Computed values

ordered W₀.₅Mo₀.₅N (space group P6₃/mmc), neutral vacant W site, 32-atom simulation cell
functional: r²SCAN
mean density of states in a window of roughly ±0.4 eV centred on EF: 0.326 states/eV per atom

Nb2AlC MAX phase (space group P63/mmc), Ge substituting for Al, 1 in 8
functional: LAK
mean density of states in a window of roughly ±0.4 eV centred on EF: 0.344 states/eV per atom

Ca₃Ga₈ (space group Immm), Zn dopant on a Ga site (site 2 of 4), dopant: Zn, 6.25%
functional: r²SCAN
mean density of states in a window of roughly ±0.4 eV centred on EF: 0.315 states/eV per atom

tantalum monoboride (space group Fm-3m), neutral O interstitial, 32-atom simulation cell
functional: r²SCAN
mean density of states in a window of roughly ±0.4 eV centred on EF: 0.188 states/eV per atom

PtCu₃Al₆ (space group P3m1), neutral Al on the Cu site (site 2 of 3), 30-atom simulation cell
functional: GGA-PBEsol
mean density of states in a window of roughly ±0.4 eV centred on EF: 0.275 states/eV per atom

NbWS₂Se₂ (space group P-6m2), Sb dopant on a W site, dopant: Sb, 11.1%
functional: PBE+D3(BJ)
mean density of states in a window of roughly ±0.4 eV centred on EF: 0.447 states/eV per atom

HfMoN2 (space group P-6m2)
functional: r²SCAN
mean density of states in a window of roughly ±0.4 eV centred on EF: 0.406 states/eV per atom

WVO₄ (space group P2₁)
functional: SCAN
mean density of states in a window of roughly ±0.4 eV centred on EF: 0.390 states/eV per atom